First-principles data

A nitrogen-on-aluminum antisite (N_Al) in wurtzite AlN (P6_3mc, No. 186) (charge -2, spin 1, about Cs symmetry, nucleus: Al with 4 N at 1.88 to 1.90 Å, 5.41 Å from the atom with the most spin, mean of 2 alike) was studied in PBEsol on HSE06 geometries (remark: the sign means little, as η is near 1), where its quadrupole coupling eQVzz/h of ²⁷Al equals -2.44 MHz. Within r²SCAN on HSE06 geometries, F on O's site next to interstitial H in alpha-Al2O3 (R-3c) (charge -1, spin 1/2, about C1 symmetry, nucleus: Al with 1 F at 1.82 Å and 5 O at 1.91 to 2.06 Å, 2.66 Å from the atom with the most spin) (remark: this charge is never the stable one) is found to have a quadrupole coupling eQVzz/h of ²⁷Al of 3.62 MHz and a net spin on the atom (in its Voronoi cell) of 0.153 electrons. Within PBEsol on HSE06 geometries, an aluminum-vacancy complex (V_Si–Al_Si) in diamond cubic Si (Fd-3m, No. 227) (charge -2, spin 1/2, about C2h symmetry, nucleus: Al with 6 Si at 2.70 to 2.74 Å, part of the defect, 2.73 Å from the atom with the most spin) is found to have a quadrupole coupling eQVzz/h of ²⁷Al of 2.04 MHz and a net spin on the atom (in its Voronoi cell) of 0.031 electrons. Within r²SCAN on HSE06 geometries, Al on Si's site next to N on O's site in α-quartz SiO2 (P3221) (charge +1, spin 1/2, about C1 symmetry, nucleus: Al with 3 O at 1.66 to 1.95 Å and 1 N at 1.92 Å, part of the defect, 1.92 Å from the atom with the most spin) is found to have a quadrupole coupling eQVzz/h of ²⁷Al of -17.3 MHz and a net spin on the atom (in its Voronoi cell) of -0.003 electrons.